## monoclinic ZrNb<sub>3</sub>Fe<sub>4</sub>P<sub>4</sub> in No. 6
MACE-MPA-0 (machine-learned potential) results
shear modulus (Hill average): 122.3 GPa
Young's modulus (Hill average): 317.2 GPa
highest zone-centre vibration of the computed cell: 408.7 cm⁻¹
energy of mixing from ZrFeP and NbFeP in the Pnma structure: 7.099 meV/atom
Poisson's ratio (Hill average): 0.296
longitudinal speed of sound in a polycrystal: 7.473 km/s

## orthorhombic HMgOF in No. 31
DFT (r2SCAN) results
shear modulus (Hill average): 61.10 GPa
Young's modulus (Hill average): 152.9 GPa
Poisson's ratio (Hill average): 0.251
longitudinal speed of sound in a polycrystal: 7.959 km/s
transverse speed of sound in a polycrystal: 4.587 km/s
elastic Debye temperature: 739.5 K

## orthorhombic Ti<sub>3</sub>C<sub>2</sub>N in No. 71
SevenNet-0 (machine-learned potential) results
shear modulus (Hill average): 154.5 GPa
Young's modulus (Hill average): 391.0 GPa
Poisson's ratio (Hill average): 0.265
longitudinal speed of sound in a polycrystal: 9.786 km/s
transverse speed of sound in a polycrystal: 5.532 km/s
elastic Debye temperature: 851.5 K

## TaNb5Mo6 in Immm
MACE-MPA-0 (machine-learned potential) results
shear modulus (Hill average): 72.66 GPa
Young's modulus (Hill average): 199.2 GPa
Poisson's ratio (Hill average): 0.371
longitudinal speed of sound in a polycrystal: 5.957 km/s
transverse speed of sound in a polycrystal: 2.697 km/s
elastic Debye temperature: 352.7 K

## monoclinic ZnPb<sub>2</sub>SnSe<sub>2</sub>S<sub>2</sub> in No. 11
PET-OMat-S (machine-learned potential) results
shear modulus (Hill average): 11.51 GPa
Young's modulus (Hill average): 29.22 GPa
highest zone-centre vibration of the computed cell: 270.6 cm⁻¹
Poisson's ratio (Hill average): 0.269
longitudinal speed of sound in a polycrystal: 2.450 km/s
transverse speed of sound in a polycrystal: 1.377 km/s

## monoclinic TiTa<sub>2</sub>W<sub>8</sub> in No. 12
EAM (force field) results
shear modulus (Hill average): 123.3 GPa
Young's modulus (Hill average): 318.4 GPa
Poisson's ratio (Hill average): 0.291
longitudinal speed of sound in a polycrystal: 4.909 km/s
transverse speed of sound in a polycrystal: 2.665 km/s
elastic Debye temperature: 348.8 K

## K3Rb2AuO2Te in P-4m2
DFT (r2SCAN) results
shear modulus (Hill average): 11.04 GPa
Young's modulus (Hill average): 28.67 GPa
energy of mixing from K5AuO2Te and Rb5AuO2Te in the P4/mmm structure: 10.44 meV/atom
Poisson's ratio (Hill average): 0.298
longitudinal speed of sound in a polycrystal: 3.192 km/s
transverse speed of sound in a polycrystal: 1.710 km/s

## monoclinic ordered Al<sub>0.25</sub>Ga<sub>0.75</sub>O in No. 5
DFT (r2SCAN) results
shear modulus (Hill average): 55.61 GPa
Young's modulus (Hill average): 142.3 GPa
highest zone-centre vibration of the computed cell: 699.1 cm⁻¹
energy of mixing from GaO and AlO in the Immm structure: -30.18 meV/atom
Poisson's ratio (Hill average): 0.280
longitudinal speed of sound in a polycrystal: 6.222 km/s

## tetragonal CsKH<sub>2</sub>Br<sub>4</sub> in No. 97
WC results
shear modulus (Hill average): 4.74 GPa
Young's modulus (Hill average): 12.64 GPa
highest zone-centre vibration of the computed cell: 1131 cm⁻¹
energy of mixing from KHBr2 and CsHBr2 in the I4/mcm structure: 11.43 meV/atom
Poisson's ratio (Hill average): 0.332

## tetragonal V<sub>2</sub>Fe<sub>3</sub>NiZn<sub>6</sub> in No. 107
SevenNet-l3i5 (machine-learned potential) results
shear modulus (Hill average): 44.70 GPa
Young's modulus (Hill average): 121.7 GPa
highest zone-centre vibration of the computed cell: 277.9 cm⁻¹
energy of mixing from VNi2Zn3 and VFe2Zn3 in the P4/mmm structure: 27.58 meV/atom
Poisson's ratio (Hill average): 0.362
longitudinal speed of sound in a polycrystal: 5.172 km/s

## rhombohedral LiGaMn<sub>2</sub>O<sub>6</sub> in No. 146
DFT (PBEsol) results
shear modulus (Hill average): 111.7 GPa
Young's modulus (Hill average): 280.6 GPa
elastic constant C11: 348.2 GPa
elastic constant C12: 124.4 GPa

## triclinic Cd<sub>2</sub>SiGeP<sub>3</sub>As in No. 1
hybrid DFT (HSE06) results
shear modulus (Hill average): 39.57 GPa
Young's modulus (Hill average): 100.9 GPa
energy of mixing from Cd2Si2P3As and Cd2Ge2P3As in the C2 structure: 0.014 meV/atom
Poisson's ratio (Hill average): 0.275
longitudinal speed of sound in a polycrystal: 5.289 km/s
transverse speed of sound in a polycrystal: 2.948 km/s